First-principles data

When triclinic NiV$_{2}$F$_{12}$ in No. 2 is calculated with r2SCAN+U+rVV10, the minimum V–F interatomic distance is 1.71 Å and the minimum Ni–F interatomic distance is 1.98 Å.
When monoclinic V$_{3}$NiP$_{2}$ in No. 6 is calculated with r2SCAN, the minimum Ni–P interatomic distance is 2.20 Å and the minimum V–P interatomic distance is 2.33 Å.
When monoclinic C$_{7}$H$_{15}$NaO$_{7}$Te in No. 4 is calculated with r2SCAN+rVV10, the minimum H–O interatomic distance is 0.98 Å, the minimum H–C interatomic distance is 1.08 Å, the minimum C–O interatomic distance is 1.35 Å, the NN C–C separation is 1.38 Å, the minimum O–Te interatomic distance is 1.86 Å and the minimum Na–O interatomic distance is 2.31 Å.
When CaPd4Sn2 in I4/mcm is calculated with r2SCAN, the minimum Pd–Sn interatomic distance is 2.66 Å and the minimum Ca–Pd interatomic distance is 3.14 Å.
When triclinic Cu$_{4}$MgGa$_{2}$Al$_{2}$O$_{4}$(AsO$_{4}$)$_{4}$ in No. 1 is calculated with r2SCAN, the minimum As–O interatomic distance is 1.67 Å, the minimum Al–O interatomic distance is 1.73 Å, the minimum Ga–O interatomic distance is 1.79 Å, the minimum Cu–O interatomic distance is 1.88 Å and the minimum Mg–O interatomic distance is 2.02 Å.
We ran r2SCAN on tetragonal Mn$_{2}$Au$_{6}$Ga in No. 136 and found that its minimum Au–Ga interatomic distance is 2.66 Å and its minimum Mn–Au interatomic distance is 2.78 Å.
When monoclinic Y$_{6}$InSi$_{2}$Se$_{3}$ in No. 12 is calculated with r2SCAN+rVV10, the minimum Y–Se interatomic distance is 2.85 Å, the minimum Y–Si interatomic distance is 2.87 Å and the minimum Y–In interatomic distance is 3.00 Å.
We ran r2SCAN on monoclinic FeNi$_{3}$Rh$_{2}$ in No. 12 and found that its NN Ni–Ni separation is 2.52 Å and its minimum Fe–Rh interatomic distance is 2.54 Å.